Computed values

Task: estimate the mBEEF result for Sn<sub>5</sub>Si<sub>6</sub>Ge (P1, #1) (remark: doubtful: it includes the strain energy of another functional's geometry).
Answer: ΔE<sub>mix</sub> vs. P21 SiGe and P21 SnSi -4.820 meV/atom

Q: What does mBEEF give for Sn<sub>2</sub>Si<sub>3</sub>Ge (P2<sub>1</sub>, #4) (remark: doubtful: it includes the strain energy of another functional's geometry)?
A: The ΔE<sub>mix</sub> vs. P21 SiGe and P21 SnSi is -9.931 meV/atom.